DFT results

* Y₅SnBi₄ in I4/m: r2SCAN+rVV10 unscreened free-carrier plasma energy ħω_p 2.88 eV, lowest of the three principal unscreened plasma energies 2.80 eV, lowest plasmon energy 14.75 eV, solar absorptance of an opaque sample 58 %, visible transmittance T_vis at a film thickness of 10 nm 42 %, hyperbolic bandwidth 0.00 eV
* BaSb₂As in C2/m: r2SCAN+rVV10 unscreened free-carrier plasma energy ħω_p 1.81 eV, lowest of the three principal unscreened plasma energies 1.00 eV, lowest plasmon energy 12.57 eV, solar absorptance of an opaque sample 59 %, visible transmittance T_vis at a film thickness of 10 nm 29 %, hyperbolic bandwidth 0.14 eV
* Ta₂GaC MAX phase in P6₃/mmc: r²SCAN unscreened free-carrier plasma energy ħω_p 5.02 eV, lowest of the three principal unscreened plasma energies 2.97 eV, lowest plasmon energy 21.20 eV, solar absorptance of an opaque sample 46 %, visible transmittance T_vis at a film thickness of 10 nm 28 %, hyperbolic bandwidth 0.00 eV
* Sc2Mo4Si5 in Ibam: r²SCAN unscreened free-carrier plasma energy ħω_p 2.38 eV, lowest of the three principal unscreened plasma energies 1.59 eV, lowest plasmon energy 19.90 eV, solar absorptance of an opaque sample 48 %, visible transmittance T_vis at a film thickness of 10 nm 19 %, hyperbolic bandwidth 0.00 eV
* Rh2NbIn in Fm-3m: r²SCAN unscreened free-carrier plasma energy ħω_p 3.44 eV, lowest plasmon energy 14.40 eV, solar absorptance of an opaque sample 48 %, visible transmittance T_vis at a film thickness of 10 nm 23 %, mean imaginary dielectric constant ε₂ due to interband transitions at wavelengths of 800 to 2500 nm 30
* TiNbPd2 in P4/mmm: r²SCAN unscreened free-carrier plasma energy ħω_p 6.03 eV, lowest of the three principal unscreened plasma energies 5.67 eV, lowest plasmon energy 8.65 eV, Q_LSP (−ε′/ε″) at 633 nm 0.69, solar absorptance of an opaque sample 33 %, visible transmittance T_vis at a film thickness of 10 nm 29 %
* LaMg₂Ag₂In₂ in R3̄m: r²SCAN unscreened free-carrier plasma energy ħω_p 4.73 eV, lowest of the three principal unscreened plasma energies 3.92 eV, lowest plasmon energy 11.13 eV, solar absorptance of an opaque sample 41 %, visible transmittance T_vis at a film thickness of 10 nm 27 %, hyperbolic bandwidth 0.00 eV
* Mg6Cu6Zn in P6/mmm: r²SCAN unscreened free-carrier plasma energy ħω_p 6.42 eV, lowest of the three principal unscreened plasma energies 6.19 eV, lowest plasmon energy 10.86 eV, Q_LSP (−ε′/ε″) at 633 nm 1.5, solar absorptance of an opaque sample 19 %, visible transmittance T_vis at a film thickness of 10 nm 22 %
* Ta₄WGeB₂ in I4/mcm: r²SCAN unscreened free-carrier plasma energy ħω_p 3.41 eV, lowest of the three principal unscreened plasma energies 3.36 eV, lowest plasmon energy 22.74 eV, solar absorptance of an opaque sample 45 %, visible transmittance T_vis at a film thickness of 10 nm 23 %, hyperbolic bandwidth 0.00 eV
* TbPtSn in Pnma: r²SCAN unscreened free-carrier plasma energy ħω_p 3.80 eV, lowest of the three principal unscreened plasma energies 3.07 eV, lowest plasmon energy 14.17 eV, solar absorptance of an opaque sample 49 %, visible transmittance T_vis at a film thickness of 10 nm 36 %, hyperbolic bandwidth 0.00 eV
* Y₃Cu₂Sn₄ in C2/m: r²SCAN unscreened free-carrier plasma energy ħω_p 3.10 eV, lowest of the three principal unscreened plasma energies 2.42 eV, lowest plasmon energy 13.55 eV, solar absorptance of an opaque sample 48 %, visible transmittance T_vis at a film thickness of 10 nm 26 %, hyperbolic bandwidth 0.00 eV
* Mg2Zr2NiPtZn2 in P-4m2: r²SCAN unscreened free-carrier plasma energy ħω_p 3.13 eV, lowest plasmon energy 13.49 eV, solar absorptance of an opaque sample 45 %, visible transmittance T_vis at a film thickness of 10 nm 27 %, hyperbolic bandwidth 0.00 eV, mean imaginary dielectric constant ε₂ due to interband transitions at wavelengths of 800 to 2500 nm 37
* YFe₃Ge₂ in P6₃/mmc: r²SCAN unscreened free-carrier plasma energy ħω_p 3.82 eV, lowest of the three principal unscreened plasma energies 2.16 eV, lowest plasmon energy 16.38 eV, Q_LSP (−ε′/ε″) at 633 nm 0.27, solar absorptance of an opaque sample 43 %, visible transmittance T_vis at a film thickness of 10 nm 31 %
* In3Te4 in R-3m: r2SCAN+rVV10 unscreened free-carrier plasma energy ħω_p 3.20 eV, lowest of the three principal unscreened plasma energies 1.61 eV, lowest plasmon energy 14.61 eV, onset of interband transitions 0.68 eV, solar absorptance of an opaque sample 57 %, visible transmittance T_vis at a film thickness of 10 nm 30 %
* Ni₂As₃ in R3̄c: r²SCAN unscreened free-carrier plasma energy ħω_p 3.65 eV, lowest of the three principal unscreened plasma energies 3.51 eV, lowest plasmon energy 19.73 eV, Q_LSP (−ε′/ε″) at 633 nm 0.07, solar absorptance of an opaque sample 37 %, visible transmittance T_vis at a film thickness of 10 nm 16 %
* Ca₃YSb₂ in Immm: r2SCAN+rVV10 unscreened free-carrier plasma energy ħω_p 2.26 eV, lowest of the three principal unscreened plasma energies 0.82 eV, lowest plasmon energy 12.24 eV, solar absorptance of an opaque sample 67 %, visible transmittance T_vis at a film thickness of 10 nm 46 %, hyperbolic bandwidth 0.00 eV
* Y3TiBi5 in P63/mcm: r2SCAN+rVV10 unscreened free-carrier plasma energy ħω_p 3.08 eV, lowest of the three principal unscreened plasma energies 1.89 eV, lowest plasmon energy 15.00 eV, solar absorptance of an opaque sample 44 %, visible transmittance T_vis at a film thickness of 10 nm 21 %, hyperbolic bandwidth 0.00 eV
* La₃CS₂ in C2/c: r²SCAN unscreened free-carrier plasma energy ħω_p 3.39 eV, lowest of the three principal unscreened plasma energies 3.25 eV, lowest plasmon energy 11.99 eV, solar absorptance of an opaque sample 67 %, visible transmittance T_vis at a film thickness of 10 nm 60 %, hyperbolic bandwidth 0.00 eV
* Mn₃Co in Immm: r²SCAN unscreened free-carrier plasma energy ħω_p 3.08 eV, lowest of the three principal unscreened plasma energies 2.70 eV, lowest plasmon energy 14.61 eV, solar absorptance of an opaque sample 46 %, visible transmittance T_vis at a film thickness of 10 nm 16 %, hyperbolic bandwidth 0.00 eV
* VRuRhPt in Pmmm: r²SCAN unscreened free-carrier plasma energy ħω_p 5.49 eV, lowest of the three principal unscreened plasma energies 5.05 eV, lowest plasmon energy 12.11 eV, Q_LSP (−ε′/ε″) at 633 nm 0.09, solar absorptance of an opaque sample 28 %, visible transmittance T_vis at a film thickness of 10 nm 6 %
* Mg4Pt2AlGe in P-6m2: r²SCAN unscreened free-carrier plasma energy ħω_p 4.72 eV, lowest of the three principal unscreened plasma energies 1.21 eV, lowest plasmon energy 15.05 eV, solar absorptance of an opaque sample 46 %, visible transmittance T_vis at a film thickness of 10 nm 27 %, hyperbolic bandwidth 0.31 eV
* Co₈Pd in I4/mmm: r²SCAN unscreened free-carrier plasma energy ħω_p 6.80 eV, Q_LSP (−ε′/ε″) at 633 nm 0.46, solar absorptance of an opaque sample 28 %, visible transmittance T_vis at a film thickness of 10 nm 20 %, mean imaginary dielectric constant ε₂ due to interband transitions at wavelengths of 800 to 2500 nm 37
* NdZn₁₁ in I4₁/amd: r²SCAN unscreened free-carrier plasma energy ħω_p 3.91 eV, lowest of the three principal unscreened plasma energies 3.71 eV, lowest plasmon energy 12.63 eV, solar absorptance of an opaque sample 34 %, visible transmittance T_vis at a film thickness of 10 nm 8 %, hyperbolic bandwidth 0.00 eV
* ZnGa₂Al₂ in Ibam: r²SCAN unscreened free-carrier plasma energy ħω_p 6.74 eV, lowest of the three principal unscreened plasma energies 6.14 eV, lowest plasmon energy 14.03 eV, Q_LSP (−ε′/ε″) at 633 nm 0.86, solar absorptance of an opaque sample 19 %, visible transmittance T_vis at a film thickness of 10 nm 9 %